DFT results

Ag5PO4Te (P4/nmm), antimony replacing tellurium, 1 in every 4 substituted by PET-OMAD-S (machine-learned potential) → substitution energy 0.33 eV
Pb8STe7 (P-1), Sb substituting for Pb (site 2 of 4), 1 in 16 by GGA-PBEsol → substitution energy 1.16 eV
Pb2Sn4S3Se3 (P2/m), antimony replacing tin (site 1 of 2), 1 in every 8 substituted by LDA (remark: doubtful: it includes the strain energy of another functional's geometry) → substitution energy 0.97 eV
AlSb, rhenium replacing aluminum, 1 in every 16 substituted by r²SCAN+rVV10 → substitution energy 3.98 eV
Ga4SnSb2Te (I-42m), Cl substituting for Te, 1 in 4 by MACE-MPA-0 (machine-learned potential) → substitution energy -0.08 eV
HfZr2N (R-3m), carbon replacing nitrogen, 1 in every 7 substituted by r²SCAN → substitution energy 1.77 eV
WZ GaAs, bromine replacing arsenic, 1 in every 24 substituted by LDA (remark: doubtful: it includes the strain energy of another functional's geometry) → substitution energy 1.33 eV
CoPdCuSn (P3m1), aluminum replacing cobalt, 1 in every 9 substituted by r²SCAN (remark: doubtful) → substitution energy -1.41 eV